crystal, space group, method, heat of formation [eV/atom]
SrMgF4, "Cmc21, no. 36", r2SCAN+rVV10, -4.08
Cs4MgCl6, "R-3c, no. 167", r2SCAN+rVV10, -2.33